At the RPBE//rev-vdW-DF2 level, the elementary step CH3CH* → CH3* + CH* on IrAl(110) with mixed Al/Ir termination shows an activation barrier relative to the adsorbed reactant of 1.32 eV.
At the RPBE//rev-vdW-DF2 level, cyclo[CH2CH2CH2CH2CH2]* → cyclo[CH2CH2CH2CH2CH]* + H* on Al/Rh-terminated RhAl(110) (remark: the reactant is unbound in this method, so this means little) shows an activation barrier relative to the adsorbed reactant of 1.04 eV.
At the rev-vdW-DF2 level, the surface reaction RhCl(CO)2_ads → Rh(CO)2_ads + Cl_ads on Rh(111) with 6.0 × 10¹⁴ cm⁻² of preadsorbed O (1.01 nm² cell) (remark: this method missed its lab check on clean surfaces' barriers; the barrier may be too high, as the path starts above the reactants' lowest state; the layer rearranges into a higher form than its reference, and a lower one may exist) shows an activation barrier relative to the adsorbed reactant of 0.67 eV, a TS energy vs. gas-phase reactant of -1.83 eV and an ETS(covered) − ETS(clean), both relative to the gas phase of 1.51 eV.
According to RPBE//rev-vdW-DF2, the AlH(CH3)2Cl* fragmentation step giving AlH(CH3)Cl* + CH3* on a θ-CuAl2(001) slab terminated by Al (remark: an adsorbate has partly split) has an activation barrier relative to the adsorbed reactant of 0.48 eV.